DFT results

cubic YS (space group F$\bar{4}$3m) by vdW-DF-cx (remark: doubtful: it includes the strain energy of another functional's geometry) → E − E$_{rocksalt}$ 533.9 meV atom⁻¹
hexagonal YSe (space group P6$_3$mc) by DFT (LDA) (remark: doubtful: it includes the strain energy of another functional's geometry) → E − E$_{rocksalt}$ 618.3 meV atom⁻¹
hexagonal BiTe (space group P6$_3$/mmc) by WC (remark: doubtful: it includes the strain energy of another functional's geometry) → E − E$_{rocksalt}$ 219.3 meV atom⁻¹
RaO (space group F-43m) by PET-MAD-S 1.6 (machine-learned potential) → E − E$_{rocksalt}$ -25.11 meV atom⁻¹
wurtzite ZnSe by rSCAN (remark: doubtful: it includes the strain energy of another functional's geometry) → E − E$_{rocksalt}$ -330.2 meV atom⁻¹
hexagonal TaC (space group P6$_3$/mmc), starting prototype: NiAs by WC (remark: doubtful: it includes the strain energy of another functional's geometry) → E − E$_{rocksalt}$ 365.7 meV atom⁻¹
hexagonal HgO (space group P6$_3$mc) by RPA@r2SCAN (remark: doubtful: it includes the strain energy of another functional's geometry) → E − E$_{rocksalt}$ 15.82 meV atom⁻¹
NpP (space group P63/mmc) by DFT (r2SCAN) (remark: doubtful: it relaxed to a cell whose proportions differ from the given one's by over 8%) → E − E$_{rocksalt}$ 78.12 meV atom⁻¹, Poisson's ratio (Voigt–Reuss–Hill average) 0.359, longitudinal sound speed in the polycrystalline material 3.452 km/s, v$_t$ (polycrystal) 1.620 km/s, θ$_D$ from the mean sound velocity 185.3 K